Computed values

luzonite Ga3AlAs4 [P-43m], Gd on Al's site, an ordered alloy, in the growth that favours it most, with chemical potentials relative to the elements of -3.61 eV for Gd and -1.25 eV for Al by r2SCAN with HSE06 band edges (remark: the guest's 4f shell is frozen; not checked against measurements) => formation energy with Fermi level at valence band top (charge +1) 2.79 eV, formation energy with Fermi level at valence band top (charge 0) 2.45 eV, formation energy with Fermi level at valence band top (charge -1) 4.84 eV, formation energy with Fermi level in mid gap 2.45 eV
ordered In0.75Al0.25As [No. 215], Pt(Al), ordered phase of the alloy, optimal growth conditions for incorporation, chemical potentials of -1.24 eV (Pt) and -0.94 eV (Al) relative to their elemental references by r2SCAN+rVV10 with HSE06 band edges (remark: not checked against measurements) => formation energy with Fermi level at valence band top (charge +2) 2.26 eV, formation energy with Fermi level at valence band top (charge -1) 3.69 eV, formation energy with Fermi level at valence band top (charge -2) 4.83 eV, formation energy with Fermi level at valence band top (charge -3) 6.42 eV
c-boron monoarsenide, Ca(B), using elemental reference phases for the atomic chemical potentials by HSE06 (remark: not converged with the cell's size; not checked against measurements) => formation energy with Fermi level at valence band top (charge +1) 4.62 eV
tetragonal germanium(IV) oxide, Sc(Ge), at the chemical-potential limit giving the lowest formation energy, Δμ(Sc) = -8.15 eV, Δμ(Ge) = -3.25 eV (elemental references) by r2SCAN with HSE06 band edges + a polaron self-interaction correction (remark: not checked against measurements) => formation energy with Fermi level at valence band top (charge 0) 2.70 eV
alpha-gallium sesquioxide, Ir(Ga), at the chemical-potential limit giving the lowest formation energy, Δμ(Ir) = 0 eV, Δμ(Ga) = -3.04 eV (elemental references) by r2SCAN with HSE06 band edges (remark: not checked against measurements) => formation energy with Fermi level at valence band top (charge +3) -4.15 eV, formation energy with Fermi level at valence band top (charge +2) -3.09 eV, formation energy with Fermi level at valence band top (charge +1) -1.47 eV, formation energy with Fermi level at valence band top (charge 0) 1.06 eV, formation energy with Fermi level in mid gap 0.85 eV
Aurivillius-phase SrBi2Ta2O9 [Cmc21], Ag on Bi's site, in the growth that favours it most, with chemical potentials relative to the elements of 0 eV for Ag and -1.73 eV for Bi by r2SCAN with HSE06 band edges (remark: not checked against measurements) => formation energy with Fermi level at valence band top (charge -2) 5.60 eV, formation energy with Fermi level in mid gap 1.83 eV
ordered AlSb0.125As0.875 [No. 216], Ga(Al), ordered-alloy host, Wyckoff position 16e, coordinated by 3 As and 1 Sb (mean bond length 2.49 Å), growth limit most favourable to the defect, Δμ(Ga) = 0 eV, Δμ(Al) = -0.07 eV vs. the elemental phases by r2SCAN with HSE06 band edges (remark: not checked against measurements) => formation energy with Fermi level at valence band top (charge 0) 0.22 eV, formation energy with Fermi level in mid gap 0.22 eV
ordered In0.5Al0.5P [No. 115], Cu(i), under the most favourable growth conditions for the dopant, Δμ_Cu = 0 eV relative to the elemental phase by r2SCAN with HSE06 band edges (remark: a lower state may be missing; not checked against measurements) => formation energy with Fermi level at valence band top (charge +1) -0.01 eV, formation energy with Fermi level at valence band top (charge -1) 4.51 eV, formation energy with Fermi level in mid gap 1.12 eV